DFT results

[r2SCAN] Ca2Bi2O7 in Imma, bismuth-site germanium (Ge_{Bi}) (site 2 of 2), substituted fraction x = 1/8: total spin moment ms of the cell = 1 μ_B, maximum local spin moment = 0.190 μ_B
[r2SCAN] CsHg2GaTe4 in I222, (001) facet, 18.9 Å thick layer: ionization energy = 5.47 eV
[HSE06] MoNiP in Pnma, (010) facet, 10.9 Å thick layer: DOS near EF (about ±0.2 eV) = 0.329 states/eV per atom
[r2SCAN+D3(BJ)] CaY2SnN in P4/mmm, neutral boron interstitial (B_{i}), calculated in a cell of 30 atoms: DOS near EF (about ±0.4 eV) = 0.307 states/eV per atom
[N12-SX] Ti2N2O in Cmc2_1, (010) facet, 9.0 Å thick layer: calculated band gap Eg = 3.26 eV
[r2SCAN] V5Cr in Cmmm, (100) surface, 10.4 Å film: specific surface energy = 2.81 J m-2
[r2SCAN] ScRu2RhGa4 in R-3m: DOS near EF (about ±0.4 eV) = 0.334 states/eV per atom
[HSE06] Pb2ZrTiO6 in R3m, titanium-site gallium (Ga_{Ti}), substituted fraction x = 1/4: calculated largest Eg near the Fermi energy = 3.868 eV, calculated energy gap between occupied and unoccupied states = 0.000 eV
[HSE06] SnSi11 in P31m, neutral interstitial silicon (Si_{i}), calculated in a cell of 36 atoms: calculated largest Eg near the Fermi energy = 0.551 eV, calculated energy gap between occupied and unoccupied states = 0.000 eV
[r2SCAN+D3(BJ)] TaWMoSe6 in Cm, sheet, 1-layer slab: mean NN distance = 2.540 Å, vertical distance between the top and bottom atoms = 3.342 Å, unit-cell edge length a = 3.365 Å, b-axis lattice constant = 17.50 Å
[HISS] Ir3Rh in I4/mmm, (100) surface, 9.5 Å film: electron work function = 5.83 eV
[PBEsol] Ca2Rh in I4/mcm, neutral calcium vacancy (V_{Ca}), 24-site supercell, μ_Ca at the Ca-rich limit: formation energy E_f = 2.09 eV
[r2SCAN+SOC] Sn2HgS3 in I4/mmm, (100) surface, 8.1 Å film (remark: doubtful: it includes the strain energy of another functional's geometry): specific surface energy = 0.02 J m-2
[PBEsol] Ca3MgAg2 in P4/mmm: lowest Γ-point phonon frequency excluding acoustic modes (imaginary reported as negative) = 59.45 cm-1
[LDA] NaInGe2O6 in C2/c, oxygen-site phosphorus (P_{O}) (2-fold site), substituted fraction x = 1/24 (remark: doubtful: it includes the strain energy of another functional's geometry): substitution energy E_sub = 5.49 eV
[PET-OMat-S+D3(BJ) (machine-learned potential)] Ba2PbBr3I3 in P-62m: formation enthalpy = -1.92 eV per atom
[BEEF-vdW] Ti3Ir2In3 in P-62m, (10-10) facet, 19.0 Å thick layer (remark: doubtful: it includes the strain energy of another functional's geometry): specific surface energy = 1.66 J m-2
[r2SCAN] ceria (CeO2) in Fm-3m, (111) facet, 12.5 Å thick layer: specific surface energy = 0.86 J m-2 [experiment: CeO2 (Fm-3m): mean surface energy 0.86 J/m² (surface enthalpy, hydrated surface, averaged over facets, calorimetry on nanoparticles)]
[PBEsol+DMFT] alpha-NiMoO4, molybdenum-site niobium (Nb_{Mo}) (site 2 of 2), 12.5% Nb doping: long-time d-shell moment in the paramagnet (maximum over sites) = 1.826 μ_B, largest instantaneous d-shell magnetic moment = 1.884 μ_B
[r2SCAN+D3(BJ)] Sb6STe8 in Cm, neutral Te-on-Sb antisite (site 2 of 4), 30-atom cell: mean outward relaxation of the nearest neighbours around the defect = 0.050 Å, maximum host-atom displacement = 0.289 Å
[GAM] BaAgSb in I4_1md, (100) facet, 4.7 Å thick layer (remark: doubtful: it includes the strain energy of another functional's geometry): specific surface energy = 0.44 J m-2
[r2SCAN+D3(BJ)] Ag2CdSnSSe3 in Cm, selenium-site tellurium (Te_{Se}) (site 2 of 2), substituted fraction x = 1/12: calculated largest Eg near the Fermi energy = 0.227 eV, calculated energy gap between occupied and unoccupied states = 0.207 eV
[r2SCAN-L] BiInMn2O6 in R3, bismuth-site antimony (Sb_{Bi}), substituted fraction x = 1/4 (remark: doubtful: it includes the strain energy of another functional's geometry): substitution energy E_sub = 1.18 eV
[r2SCAN] ZrTi3Co4Ge4 in Cm: atomic volume = 14.3 Å³/atom